Simulation summary

## tetragonal YSc₂ZrSb₂ (I4mm, tetragonal), neutral missing Zr atom (v_{Zr}), periodic cell with 30 atoms
WC results
density of states within about 0.4 eV of the Fermi level: 1.124 states/eV per atom

## cubic Cs₂TlMnCl₆ (110) (Fm3̄m, cubic), 7.5-Å-thick slab
HSE06 results
largest spin moment on one atom: 3.847 μB

## rhombohedral Sc₄RuCu₂Ga (R3̄m, rhombohedral), Ge-for-Ga substitution (Ge_{Ga}), 1-in-4 replacement
r²SCAN+SOC results
substitution energy: -0.40 eV

## monoclinic Ba₃IrO₆ (C2/m, monoclinic)
LDA results
remark: doubtful: it includes the strain energy of another functional's geometry
formation energy: -2.46 eV per atom

## tetragonal Sc₂Rh₄Pt₂B (I4/mmm, tetragonal), Cl-for-B substitution (Cl_{B}), 1-in-4 replacement
r2SCAN results
density of states within about 0.4 eV of the Fermi level: 0.596 states/eV per atom

## tetragonal MgNiP (P4/nmm, tetragonal), Ca-for-Mg substitution (Ca_{Mg}), 1-in-16 replacement
r2SCAN results
substitution energy: -0.48 eV

## cubic perovskite strontium ferrate(IV), Rh-for-Sr substitution (Rh_{Sr}), 1-in-7 replacement
r2SCAN results
substitution energy: 7.34 eV

## monoclinic Cd₄Hg₃S₆Se (Cm, monoclinic)
PBEsol results
shear modulus (Hill average): 16.53 GPa
Young's modulus (Hill average): 45.39 GPa
Poisson's ratio (Hill average): 0.373